First-principles data

formula, system, functional, remark, Hf 4f XPS chemical shift relative to the average binding energy 3–5.5 Å from the metal electrode in defect-free monoclinic HfO₂(010) [eV]
monoclinic HfO2(010) between TiN(001) electrodes with 3.7 more O per nm², Hf atom (bonded to 5 O at 1.99 to 2.19 Å and 1 F at 2.02 Å; bonded to the added F; 3.6 Å into the monoclinic HfO2(010) from the electrode's outer plane) at interstitial F (2.6 Å into the monoclinic HfO2(010) from the electrode's outer plane) in a stack, r2SCAN ΔSCF, atoms' shifts narrowly missed their lab check; one small model of the interface; includes a wider rearrangement of the stack; the shift's zero is unsure by a few tenths of an eV; the frozen core made Hf's shifts 21% too large in test molecules, -0.43